| Crystal | Theory | Remark | Result |
|---|---|---|---|
| F-43m CdSe(110) on Fm-3m PbTe(100) | r²SCAN+rVV10 | - | W_sep 0.313 J m-2; minimum atom–atom distance between film and substrate 2.94 Å; interface dipole potential 0.519 eV |
| cubic ZrO2 (111)/tetragonal MgF2 (100) junction | r²SCAN+rVV10 | - | W_sep 1.17 J m-2; minimum atom–atom distance between film and substrate 1.98 Å; interface dipole potential -0.559 eV |
| I4/mmm BaO2(001) on I4/mmm Ba4As2O(001), fit 2 | r²SCAN+rVV10 | - | W_sep 0.753 J m-2; minimum atom–atom distance between film and substrate 1.86 Å; interface dipole potential 0.0911 eV |
| tetragonal FeNi (101)/fcc Cu (111) junction | r²SCAN+rVV10 | - | W_sep 4.17 J m-2; minimum atom–atom distance between film and substrate 2.51 Å; work function difference (FeNi minus Cu) -0.0534 eV |
| tetragonal Ta5Ge3 (110)/trigonal GaAsO4 (01-12) junction | r²SCAN+rVV10 | this method failed a lab check: work of separation | W_sep 3.41 J m-2 |
| Pm-3m BaZrO3(110) on Fd-3m La2Zr2O7(110) | r²SCAN+rVV10 | - | W_sep 1.33 J m-2; minimum atom–atom distance between film and substrate 1.96 Å; interface dipole potential 0.444 eV |
| full-Heusler Co2FeAl (110)/α-Ta (110) junction | r²SCAN+rVV10 | - | W_sep 4.93 J m-2; minimum atom–atom distance between film and substrate 2.53 Å; work function difference (Co2FeAl minus Ta) -0.110 eV |
| cubic CoSi2 (111)/tetragonal Hf2Si (101) junction | r²SCAN+rVV10 | - | W_sep 3.69 J m-2; minimum atom–atom distance between film and substrate 2.38 Å; work function difference (CoSi2 minus Hf2Si) 1.70 eV |